Simulation summary

## ordered RbI₀.₂₅Cl₁.₇₅ in Amm2, #38
MACE-MPA-0 (machine-learned potential) results
remark: doubtful: the cell and its end members may not have kept one structure
RbCl₂–RbI₂ mixing energy (I4/mmm endmembers as reference): 28.20 meV atom⁻¹

## RbICl in Cmcm
PBEsol results
remark: doubtful: the cell and its end members may not have kept one structure
RbCl₂–RbI₂ mixing energy (I4/mmm endmembers as reference): -9.897 meV atom⁻¹